formula & space group & method & atomic volume [Å³ per atom] \\
\hline
Ti$_{4}$Nb$_{4}$Pt$_{9}$ & I4mm, tetragonal & DFT (PBEsol) & 15.4 \\
Cs$_{2}$LiTaS$_{4}$ & C2, monoclinic & r2SCAN meta-GGA & 32.8 \\
La$_{3}$SnN & P6$_{3}$/mmc, hexagonal & r2SCAN meta-GGA & 27.1 \\
K6BaTh6F30 & R-3 & r2SCAN meta-GGA & 16.3 \\